(100) surface of HfF4, top Hf atom (originally bonded to 6 F) carrying 3 dmae (the surface has 3 F fewer; dmae = 2-dimethylaminoethoxide), periodic surface cell, 1.52 nm² in area by r²SCAN+rVV10 (remark: a state may be metastable) => Bader charge of the Hf atom 2.80 e, total Bader charge of the ligands -1.61 e, outward displacement of the Hf atom 0.11 Å, length of the Hf atom's shortest bond to the surface 2.11 Å, number of the Hf atom's remaining bonds to the surface 4
cubic Al8SbAs7 (F-43m, no. 216), Hf replacing Al (Hf_Al), ordered alloy, 16e site, CN = 4 (As), mean bond 2.48 Å by r²SCAN => Bader charge of the Hf atom (defect charge +1) 1.87 e